Q: What does binary-encounter-Bethe (BEB) theory on G0W0 levels//ωB97X-D3(BJ) give for gaseous SiMeBr (name: bromo(methyl)silicon) (remark: this method missed its lab check)?
A: The peak total electron-impact ionization cross section is 11.4 Å².

Task: estimate the r2SCAN+rVV10 result for hexagonal La2O3(0001), originally bare, with an adsorbed HF density of 7.5 nm⁻² (1.20 nm^2 surface supercell) (remark: a rebuilt layer, which a real surface needn't reach; from a provisional projection).
Answer: mean F-La ICOHP (added F bonded to 4 La, with at least one of those over 0.6 Å above it) -2.34 eV and mean F-La bond order ICOBI (added F bonded to 4 La, with at least one of those over 0.6 Å above it) 0.24

Task: estimate the r2SCAN+rVV10 result for the reaction Ge-Ge + NH3 → Ge-NH2 + H-Ge of one molecule with one Ge-Ge bond in a-GeSe (mean value for 3 representative bonds) (remark: barely checked against measurements; a learned potential made the glass; probably about 0.2 eV too low, to judge by coupled cluster on molecules; many such bonds gave no path; at some sites the attacked bond doesn't fully break; at some sites it includes the molecule's move from another atom, where it may react more easily).
Answer: activation barrier (from the molecule's lowest state beside the bond) 2.00 eV

Q: What does rev-vdW-DF2 give for solid Zr(C15H28N3)2(NMe2)2 (C15H28N3 has SMILES CN(C)C(=NC1CCCCC1)[N-]C1CCCCC1) (crystal of discrete molecules packed in P21/c, 4 f.u. in the primitive cell)?
A: The mean Zr-N bond length is 2.241 Å, the shortest intermolecular H-H contact is 2.13 Å, the shortest intermolecular C-H contact is 2.71 Å and the shortest intermolecular C-C contact is 3.58 Å.